| Crystal | Space group | Case | Functional | Result |
|---|---|---|---|---|
| Ga8TeSe5S2 | Pm | Ge atom occupying a Ga lattice site (site 1 of 8), 1 of 32 replaced | MACE-MPA-0+D3(BJ) (machine-learned potential) | ΔE_sub 1.06 eV |
| LaIrGeN | - | thin film exposing the (100) face, thickness t ≈ 10 Å (ordered-cell indices), Co substitution at the outermost Ir sites | PBEsol | total magnetic moment per atom 0.07 μB/atom |